NV⁻ center in diamond with one Si atom at a side site under (+1, +1, 0)% strain and with isotopic abundances of 0.56% ¹³C and 10% ²⁹Si
functional: PBE (216 sites) and PyCCE
C-13 Fermi contact constant AFC at C1: 123 MHz
number of nuclear memories per center: 0.277
inhomogeneous dephasing time T2*: 3.36 µs
Hahn-echo coherence time T2: 1.77 ms